According to DFT-r2SCAN, Cu (Fm-3m) (in shear on (110) along [001], other stresses relaxed) has a ρv² of the slowest elastic wave under 14% shear strain of 5.5 GPa and a ρv² of the slowest elastic wave under 17.5% shear strain of -1.3 GPa. According to DFT-r2SCAN, TaN (P-6m2) (WC-type structure, under a constant hydrostatic pressure of 4 GPa, in shear on (0001) along [1-100], other stresses relaxed, stress and strain counted from the hydrostatic state) has a ρv² of the slowest elastic wave under 14% shear strain of 65.4 GPa. According to DFT-r2SCAN, RuSi (Pm-3m) (in tension along [111], other stresses relaxed) (remark: past the first instability in r2SCAN) has a smallest Christoffel matrix eigenvalue ρv² over all directions at 10% tensile strain of 60.8 GPa and a smallest Christoffel matrix eigenvalue ρv² over all directions at 17.5% tensile strain of 24.1 GPa. At the DFT-r2SCAN level, PtAl2 (Fm-3m) (fluorite-type structure, in tension along [110], other stresses relaxed) shows a smallest Christoffel matrix eigenvalue ρv² over all directions at 12.5% tensile strain of 5.4 GPa and a smallest Christoffel matrix eigenvalue ρv² over all directions at 17.5% tensile strain of 3.5 GPa. According to DFT-r2SCAN, RuAl (Pm-3m) (under a constant hydrostatic pressure of 4 GPa, in tension along [111], other stresses relaxed, stress and strain counted from the hydrostatic state) (remark: run without spin, though a magnetic state lies lower at the highest stress; past the first instability in r2SCAN) has a smallest Christoffel matrix eigenvalue ρv² over all directions at 15% tensile strain of 27.6 GPa. At the DFT-r2SCAN level, GaN (P6_3mc) (wurtzite structure, in biaxial tension in (10-10), equal strains in the plane, free along its normal) shows a minimum acoustic tensor eigenvalue ρv² under 8% biaxial strain of 57.6 GPa and a minimum acoustic tensor eigenvalue ρv² under 12% biaxial strain of 45.0 GPa. At the DFT-r2SCAN level, NiSi (Pnma) (MnP-type structure, axes b < a < c, in tension along [010], other stresses relaxed) shows a smallest Christoffel matrix eigenvalue ρv² over all directions at 15.8% tensile strain of 10.4 GPa. According to DFT-r2SCAN, Ta (Im-3m) (in tension along [211], other stresses relaxed) has a smallest Christoffel matrix eigenvalue ρv² over all directions at 15% tensile strain of 9.6 GPa. At the DFT-r2SCAN level, Al (Fm-3m) (in tension along [100], other stresses relaxed) (remark: past the first instability in r2SCAN) shows a smallest Christoffel matrix eigenvalue ρv² over all directions at 20% tensile strain of 3.4 GPa, a smallest Christoffel matrix eigenvalue ρv² over all directions at 22.5% tensile strain of 0.1 GPa and a smallest Christoffel matrix eigenvalue ρv² over all directions at 25% tensile strain of -2.3 GPa. According to DFT-r2SCAN, GaAs (F-43m) (in uniaxial strain normal to (111), lateral lattice held) (remark: past the first instability in r2SCAN) has a smallest Christoffel matrix eigenvalue ρv² over all directions at 15% tensile strain of -6.8 GPa. According to DFT-r2SCAN, AlN (P63mc) (wurtzite structure, in shear on (10-10) along [0001], other stresses relaxed) has a ρv² of the slowest elastic wave under 17.5% shear strain of 52.7 GPa and a ρv² of the slowest elastic wave under 24.5% shear strain of 16.3 GPa. According to DFT-r2SCAN, LiTaO3 (R3c) (LiNbO3-type structure, in shear on (0001) along [2-1-10], other stresses relaxed) has a ρv² of the slowest elastic wave under 12.2% shear strain of 18.6 GPa. At the DFT-r2SCAN level, Mo (Im-3m) (in biaxial tension in (111), equal strains in the plane, free along its normal) (remark: past the first instability in r2SCAN) shows a minimum acoustic tensor eigenvalue ρv² under 6% biaxial strain of 61.2 GPa, a minimum acoustic tensor eigenvalue ρv² under 10% biaxial strain of 43.7 GPa and a minimum acoustic tensor eigenvalue ρv² under 16% biaxial strain of 25.0 GPa. According to DFT-PBEsol, Ni (Fm-3m) (in shear on (001) along [100], other stresses relaxed) has a ρv² of the slowest elastic wave under 10.5% shear strain of 13.2 GPa. At the DFT-r2SCAN level, Ru (P63/mmc) (in shear on (10-10) along [-12-10], other stresses relaxed) (remark: past the first instability in r2SCAN) shows a ρv² of the slowest elastic wave under 14% shear strain of 69.1 GPa and a ρv² of the slowest elastic wave under 17.5% shear strain of 6.7 GPa. According to DFT-r2SCAN, TiN (Fm-3m) (under a constant hydrostatic pressure of 4 GPa, in tension along [111], other stresses relaxed, stress and strain counted from the hydrostatic state) has a smallest Christoffel matrix eigenvalue ρv² over all directions at 15% tensile strain of 65.6 GPa.